DD-PBE0 on HSE06 geometries predicts that Li_Zn–V_Zn in ZnO (charge -2, spin 1/2, about C1 symmetry, nucleus: Zn with 4 O at 1.93 to 1.99 Å, 3.48 Å from the atom with the most spin) (remark: the isotropic part lacks core polarization) has an a_iso(⁶⁷Zn) of -1.41 MHz and a b(⁶⁷Zn) (hyperfine convention A∥ = a + 2b) of 0.09 MHz. HSE06 on r2SCAN+rVV10 geometries gives a vacuum-separated Hf0.5Zr0.5O2 (100) slab containing 8 cation planes and constructed from the tetragonal structure (space group P42/nmc) (indexing cell: 3.6 × 3.6 × 5.2 Å, cation order: alternating Hf/Zr planes, biaxial strain: +1.5%, adsorbates: none) (remark: not checked against measurements) a bulk energy change from the unstrained monoclinic (P21/c) phase to the parent crystal at the slab's strain of 136.4 meV per cation.